Simulation summary

PBEsol on rescaled r2SCAN geometries gives an excess chlorine atom in a-W64B20N16 (in one cell, at the most stable site, with nearby atoms W 2.43, W 2.43, W 2.44, W 2.54, N 2.72, N 2.76, W 2.84 Å away, without zero-point energy) (remark: not checked against measurements; a most stable site has a host atom moved to another place, and a lower one may have been missed; a learned potential made the glass) a solution energy per atom at the energetically most favourable site, relative to Cl2(g) of 0.95 eV.
r2SCAN predicts that an excess hydrogen atom in a-Ta50C25N25 (1 cell, minimum-energy site, neighbor distances d(Ta) = 1.90, 2.05, 2.15 Å, excl. ZPE) (remark: not checked against measurements; a cell of the glass isn't fully settled; a learned potential made the glass) has a solution energy per atom at the energetically most favourable site, relative to H2(g) of -0.58 eV.
RPBE on rescaled r2SCAN geometries predicts that an excess chlorine atom in a-Ta50C25N25 (single cell, lowest-energy site, Ta neighbors at 2.44, 2.55, 2.56 and 2.76 Å, no ZPE) (remark: not checked against measurements; a site's energy may be too low, if the glass itself settled; a most stable site has a host atom moved to another place, and a lower one may have been missed; a learned potential made the glass) has a solution energy per atom at the energetically most favourable site, relative to Cl2(g) of 0.32 eV.
r2SCAN predicts that an excess nitrogen atom in a-Ta50C25N25 (mean of the supercells, without zero-point correction) (remark: not checked against measurements; a most stable site has a host atom moved to another place, and a lower one may have been missed; a cell of the glass isn't fully settled; a learned potential made the glass) has a solution energy per atom at the energetically most favourable site, relative to N2(g) of -1.93 eV.
r2SCAN gives an extra N atom in amorphous Ru80P20 (in one cell, at the most stable site, with nearby atoms Ru 1.94, Ru 1.97, Ru 2.00, Ru 2.02 Å away, without zero-point energy) (remark: not checked against measurements; a learned potential made the glass) a solution energy per atom at the energetically most favourable site, relative to N2(g) of 0.35 eV.